[TASK] PdAl₂ [Fm3̄m] (remark: not checked against measurements): resistivity–mean free path product, constant-λ approximation = 7.92 ×10⁻¹⁶ Ω m²
[LAK] LuGe2 [Cmcm] (remark: not checked against measurements): ρ₀λ product along a (constant mean free path approximation) = 12.1 ×10⁻¹⁶ Ω m², b-axis ρ₀λ figure of merit in the constant-mean-free-path approximation = 22.7 ×10⁻¹⁶ Ω m², ρ₀λ product along c (constant mean free path approximation) = 9.59 ×10⁻¹⁶ Ω m², directionally averaged resistivity–mean free path product, constant-λ approximation = 13.0 ×10⁻¹⁶ Ω m²
[HSE06] orthorhombic Y₃Ge₅, r2SCAN structure, axes a < c < b: ρ₀λ product along a (constant mean free path approximation) = 33.7 ×10⁻¹⁶ Ω m², b-axis ρ₀λ figure of merit in the constant-mean-free-path approximation = 19.5 ×10⁻¹⁶ Ω m², ρ₀λ product along c (constant mean free path approximation) = 58.2 ×10⁻¹⁶ Ω m², ratio λ/⟨σ⟩ of mean free path to direction-averaged conductivity (constant λ) = 30.5 ×10⁻¹⁶ Ω m²
[r2SCAN] Sc₂Au₂Sn [P4/mbm], r2SCAN structure: ρ₀λ product along a (constant mean free path approximation) = 42.5 ×10⁻¹⁶ Ω m², ρ₀λ product along c (constant mean free path approximation) = 8.70 ×10⁻¹⁶ Ω m², ratio λ/⟨σ⟩ of mean free path to direction-averaged conductivity (constant λ) = 18.5 ×10⁻¹⁶ Ω m²
[LAK] BaCu8P4 [I4/m], r2SCAN structure: ρ₀λ product along a (constant mean free path approximation) = 32.0 ×10⁻¹⁶ Ω m², ρ₀λ product along c (constant mean free path approximation) = 12.6 ×10⁻¹⁶ Ω m², ratio λ/⟨σ⟩ of mean free path to direction-averaged conductivity (constant λ) = 21.2 ×10⁻¹⁶ Ω m²
[r2SCAN] Ba₂Pd₅Ge₄ [Cmce], r2SCAN structure, axes c < a < b: ρ₀λ product along a (constant mean free path approximation) = 29.3 ×10⁻¹⁶ Ω m², b-axis ρ₀λ figure of merit in the constant-mean-free-path approximation = 45.7 ×10⁻¹⁶ Ω m², ρ₀λ product along c (constant mean free path approximation) = 21.2 ×10⁻¹⁶ Ω m², ratio λ/⟨σ⟩ of mean free path to direction-averaged conductivity (constant λ) = 29.1 ×10⁻¹⁶ Ω m²
[LAK] Y₅Ir₂ [C2/c], r2SCAN structure, axes b < c < a: ratio λ/⟨σ⟩ of mean free path to direction-averaged conductivity (constant λ) = 33.6 ×10⁻¹⁶ Ω m²
[r2SCAN] ZrNiSi [Pnma], r2SCAN structure, axes b < a < c: ρ₀λ product along a (constant mean free path approximation) = 125 ×10⁻¹⁶ Ω m², b-axis ρ₀λ figure of merit in the constant-mean-free-path approximation = 74.1 ×10⁻¹⁶ Ω m², ρ₀λ product along c (constant mean free path approximation) = 87.9 ×10⁻¹⁶ Ω m², ratio λ/⟨σ⟩ of mean free path to direction-averaged conductivity (constant λ) = 91.2 ×10⁻¹⁶ Ω m²
[r2SCAN + spin-orbit coupling] LuMo₆S₈ [R3̄], r2SCAN structure: ρ₀λ product along a (constant mean free path approximation) = 111 ×10⁻¹⁶ Ω m², ρ₀λ product along c (constant mean free path approximation) = 22.4 ×10⁻¹⁶ Ω m², ratio λ/⟨σ⟩ of mean free path to direction-averaged conductivity (constant λ) = 47.9 ×10⁻¹⁶ Ω m²
[r2SCAN] B2 ScRu [Pm3̄m] (remark: not checked against measurements): resistivity–mean free path product, constant-λ approximation = 6.52 ×10⁻¹⁶ Ω m²
[r2SCAN + spin-orbit coupling] SrTl2 [P63/mmc], r2SCAN structure: ρ₀λ product along a (constant mean free path approximation) = 55.5 ×10⁻¹⁶ Ω m², ρ₀λ product along c (constant mean free path approximation) = 60.1 ×10⁻¹⁶ Ω m², ratio λ/⟨σ⟩ of mean free path to direction-averaged conductivity (constant λ) = 57.0 ×10⁻¹⁶ Ω m²
[r2SCAN] Li₃Pd [Fm3̄m], r2SCAN structure: resistivity–mean free path product, constant-λ approximation = 13.1 ×10⁻¹⁶ Ω m²
[LAK] LaIrP [I4₁md], r2SCAN structure: ρ₀λ product along a (constant mean free path approximation) = 17.6 ×10⁻¹⁶ Ω m², ρ₀λ product along c (constant mean free path approximation) = 25.2 ×10⁻¹⁶ Ω m², ratio λ/⟨σ⟩ of mean free path to direction-averaged conductivity (constant λ) = 19.6 ×10⁻¹⁶ Ω m²
[HSE06] LaRu4Sb12 [Im-3], r2SCAN structure: resistivity–mean free path product, constant-λ approximation = 40.6 ×10⁻¹⁶ Ω m²
[r2SCAN + spin-orbit coupling] Lu₃Ru [Pnma], r2SCAN structure, axes c < a < b: ρ₀λ product along a (constant mean free path approximation) = 56.7 ×10⁻¹⁶ Ω m², b-axis ρ₀λ figure of merit in the constant-mean-free-path approximation = 31.7 ×10⁻¹⁶ Ω m², ρ₀λ product along c (constant mean free path approximation) = 43.9 ×10⁻¹⁶ Ω m², ratio λ/⟨σ⟩ of mean free path to direction-averaged conductivity (constant λ) = 41.7 ×10⁻¹⁶ Ω m²
[r2SCAN + spin-orbit coupling] LuAuSi [P-6m2], r2SCAN structure: ρ₀λ product along a (constant mean free path approximation) = 66.7 ×10⁻¹⁶ Ω m², ρ₀λ product along c (constant mean free path approximation) = 67.3 ×10⁻¹⁶ Ω m², ratio λ/⟨σ⟩ of mean free path to direction-averaged conductivity (constant λ) = 66.9 ×10⁻¹⁶ Ω m²
[LAK] NaCu₄Sb₂ [R3̄m], r2SCAN structure: ρ₀λ product along a (constant mean free path approximation) = 14.2 ×10⁻¹⁶ Ω m², ρ₀λ product along c (constant mean free path approximation) = 954 ×10⁻¹⁶ Ω m², ratio λ/⟨σ⟩ of mean free path to direction-averaged conductivity (constant λ) = 21.2 ×10⁻¹⁶ Ω m²
[r2SCAN + spin-orbit coupling] Hf3Cu4Ge2 [P-62m], r2SCAN structure: ρ₀λ product along a (constant mean free path approximation) = 29.3 ×10⁻¹⁶ Ω m², ρ₀λ product along c (constant mean free path approximation) = 31.2 ×10⁻¹⁶ Ω m², ratio λ/⟨σ⟩ of mean free path to direction-averaged conductivity (constant λ) = 29.9 ×10⁻¹⁶ Ω m²
[HSE06] Hf₃Ni₄Ge₄ [Immm], r2SCAN structure, axes a < b < c: ρ₀λ product along a (constant mean free path approximation) = 25.4 ×10⁻¹⁶ Ω m², b-axis ρ₀λ figure of merit in the constant-mean-free-path approximation = 37.1 ×10⁻¹⁶ Ω m², ρ₀λ product along c (constant mean free path approximation) = 48.6 ×10⁻¹⁶ Ω m², ratio λ/⟨σ⟩ of mean free path to direction-averaged conductivity (constant λ) = 34.5 ×10⁻¹⁶ Ω m²
[PBEsol] Au2Al [Pnma], r2SCAN structure, axes b < a < c: ρ₀λ product along a (constant mean free path approximation) = 14.4 ×10⁻¹⁶ Ω m², b-axis ρ₀λ figure of merit in the constant-mean-free-path approximation = 11.8 ×10⁻¹⁶ Ω m², ρ₀λ product along c (constant mean free path approximation) = 21.7 ×10⁻¹⁶ Ω m², ratio λ/⟨σ⟩ of mean free path to direction-averaged conductivity (constant λ) = 15.0 ×10⁻¹⁶ Ω m²
[r2SCAN + spin-orbit coupling] La₃Ni₄Ga₂ [C2/m], r2SCAN structure, axes b < c < a: ratio λ/⟨σ⟩ of mean free path to direction-averaged conductivity (constant λ) = 18.6 ×10⁻¹⁶ Ω m²
[r2SCAN] Rh₃Pb₂Se₂ [R3̄m], r2SCAN structure: ρ₀λ product along a (constant mean free path approximation) = 23.9 ×10⁻¹⁶ Ω m², ρ₀λ product along c (constant mean free path approximation) = 33.4 ×10⁻¹⁶ Ω m², ratio λ/⟨σ⟩ of mean free path to direction-averaged conductivity (constant λ) = 26.4 ×10⁻¹⁶ Ω m²
[LAK] C16 Zr₂Rh, r2SCAN structure (remark: the lattice has imaginary phonons at 295 K in one or more functionals): ρ₀λ product along a (constant mean free path approximation) = 10.1 ×10⁻¹⁶ Ω m², ρ₀λ product along c (constant mean free path approximation) = 13.2 ×10⁻¹⁶ Ω m², ratio λ/⟨σ⟩ of mean free path to direction-averaged conductivity (constant λ) = 10.9 ×10⁻¹⁶ Ω m²
[r2SCAN + spin-orbit coupling] Hf9Ni11 [I4/m], r2SCAN structure: ρ₀λ product along a (constant mean free path approximation) = 27.0 ×10⁻¹⁶ Ω m², ρ₀λ product along c (constant mean free path approximation) = 26.1 ×10⁻¹⁶ Ω m², ratio λ/⟨σ⟩ of mean free path to direction-averaged conductivity (constant λ) = 26.7 ×10⁻¹⁶ Ω m²
[r2SCAN + spin-orbit coupling] TaH₂ (tantalum dihydride) [Fm3̄m], r2SCAN structure: resistivity–mean free path product, constant-λ approximation = 7.53 ×10⁻¹⁶ Ω m²
[PBEsol] YCd3 [Fm-3m], r2SCAN structure: resistivity–mean free path product, constant-λ approximation = 15.3 ×10⁻¹⁶ Ω m²
[r2SCAN + spin-orbit coupling] CaPd5 [P6/mmm] (remark: not checked against measurements): ρ₀λ product along a (constant mean free path approximation) = 12.6 ×10⁻¹⁶ Ω m², ρ₀λ product along c (constant mean free path approximation) = 6.82 ×10⁻¹⁶ Ω m², directionally averaged resistivity–mean free path product, constant-λ approximation = 9.82 ×10⁻¹⁶ Ω m²
[PBEsol] Ca₂Rh₅B₄ [Fmmm], r2SCAN structure, axes a < b < c: ρ₀λ product along a (constant mean free path approximation) = 17.9 ×10⁻¹⁶ Ω m², b-axis ρ₀λ figure of merit in the constant-mean-free-path approximation = 19.4 ×10⁻¹⁶ Ω m², ρ₀λ product along c (constant mean free path approximation) = 16.8 ×10⁻¹⁶ Ω m², ratio λ/⟨σ⟩ of mean free path to direction-averaged conductivity (constant λ) = 17.9 ×10⁻¹⁶ Ω m²
[r2SCAN + spin-orbit coupling] L21 Rh₂CuSn, r2SCAN structure: resistivity–mean free path product, constant-λ approximation = 13.6 ×10⁻¹⁶ Ω m²
[r2SCAN + spin-orbit coupling] Lu₃Pd₂Ga₉ [Immm], r2SCAN structure, axes a < b < c: ρ₀λ product along a (constant mean free path approximation) = 30.8 ×10⁻¹⁶ Ω m², b-axis ρ₀λ figure of merit in the constant-mean-free-path approximation = 36.3 ×10⁻¹⁶ Ω m², ρ₀λ product along c (constant mean free path approximation) = 43.4 ×10⁻¹⁶ Ω m², ratio λ/⟨σ⟩ of mean free path to direction-averaged conductivity (constant λ) = 36.1 ×10⁻¹⁶ Ω m²
[HSE06] YPt₂Sn [P6₃/mmc], r2SCAN structure: ρ₀λ product along a (constant mean free path approximation) = 12.0 ×10⁻¹⁶ Ω m², ρ₀λ product along c (constant mean free path approximation) = 28.7 ×10⁻¹⁶ Ω m², ratio λ/⟨σ⟩ of mean free path to direction-averaged conductivity (constant λ) = 14.9 ×10⁻¹⁶ Ω m²
[r2SCAN + spin-orbit coupling] BaRh₂P₂ [I4/mmm], r2SCAN structure: ρ₀λ product along a (constant mean free path approximation) = 12.2 ×10⁻¹⁶ Ω m², ρ₀λ product along c (constant mean free path approximation) = 19.0 ×10⁻¹⁶ Ω m², ratio λ/⟨σ⟩ of mean free path to direction-averaged conductivity (constant λ) = 13.8 ×10⁻¹⁶ Ω m²